Calculated properties

| Compound | Symmetry | System | Functional | Result |
|---|---|---|---|---|
| scandium iodide | R-3, #148 | two-dimensional crystal, 2-layer slab | HISS | theoretical minimum direct band gap 3.868 eV |
| K3InBr4 | I4/mmm | (100) surface, 16.3 Å film | HSE03 | theoretical minimum direct band gap 3.156 eV |
| Sn2HfGeO8 | Immm, #71 | (010) surface plane, 10.0 Å slab | mBEEF | theoretical minimum direct band gap 1.486 eV |
| potassium copper selenide KCuSe | P6_3/mmc, #194 | - | HSE12s | theoretical minimum direct band gap 1.491 eV |
| PdBa2PH | P2_1/m, #11 | (010) surface plane, 4.4 Å slab | DFT (PBEsol) | theoretical minimum direct band gap 1.406 eV |
| ordered Mg0.4Zn0.6S | Imm2, #44 | (100) surface plane, 3.9 Å slab | DFT (r2SCAN) | theoretical minimum direct band gap 3.687 eV |
| SnCd2SiAs4 | I-4, #82 | (100) surface plane, 14.9 Å slab | DFT (PBEsol) | theoretical minimum direct band gap 0.781 eV |
| SrRbCl2Br | P4/mbm, #127 | - | rMS-RPBEl | theoretical minimum direct band gap 5.734 eV |
| strontium zinc fluoride SrZn2F6 | P-31m, #162 | - | DFT (r2SCAN) | theoretical minimum direct band gap 5.575 eV |
| calcium copper arsenide CaCuAs | I4_1md, #109 | (110) surface plane, 7.2 Å slab | hybrid DFT (HSE06) | theoretical minimum direct band gap 0.955 eV |
| Rb2LiVS4 | Fddd | (010) surface, 16.3 Å film | DFT (PBEsol) | theoretical minimum direct band gap 1.020 eV |
| rubidium gallium fluoride RbGaF3 | P-1, #2 | - | hybrid DFT (HSE06) | theoretical minimum direct band gap 6.585 eV |
| potassium silver gold telluride K2AgAuTe2 | P-6m2, #187 | (11-20) surface plane, 4.7 Å slab | r2SCAN+D4+SOC | theoretical minimum direct band gap 2.091 eV |
| cesium beryllium chloride CsBeCl3 | C2/m, #12 | (110) surface plane, 7.0 Å slab | HSE12 | theoretical minimum direct band gap 6.819 eV |
| Pb4SnS5 | I4/m | (100) surface, 4.6 Å film | hybrid DFT (HSE06) | theoretical minimum direct band gap 0.821 eV |
| thallium cadmium bromide TlCdBr3 | Pnma, #62 | (010) surface plane, 6.1 Å slab | hybrid DFT (HSE06) | theoretical minimum direct band gap 4.431 eV |
| magnesium gallium sulfide Mg2Ga2S5 | P-3m1, #164 | two-dimensional crystal, 1L nanosheet | HISS | theoretical minimum direct band gap 3.083 eV; harmonic mean of the directional hole effective masses 0.572 mₑ |
| HfFeIrGa | F-43m | - | hybrid DFT (HSE06) | theoretical minimum direct band gap 1.120 eV |
| TlTaSe3 | Pnma | (001) surface, 14.7 Å film | DFT (r2SCAN) | theoretical minimum direct band gap 0.671 eV |
| calcium copper oxide Ca3Cu2O5 | Immm, #71 | (010) surface plane, 5.7 Å slab | hybrid DFT (HSE06) | theoretical minimum direct band gap 1.137 eV |
| calcium hafnium lead oxide Ca2HfPbO6 | P2_1/c, #14 | (010) surface plane, 5.8 Å slab | HISS | theoretical minimum direct band gap 4.099 eV |
| SbSeCl | P3m1, #156 | two-dimensional crystal, 1L nanosheet | DFT (r2SCAN) | theoretical minimum direct band gap 1.979 eV |
| magnesium thallium chloride MgTl2Cl4 | C2/m, #12 | (010) surface plane, 9.5 Å slab | HISS | theoretical minimum direct band gap 4.910 eV |
| Ag2TeO3 | P21/c | (001) surface, 10.8 Å film | HSE12s | theoretical minimum direct band gap 3.584 eV |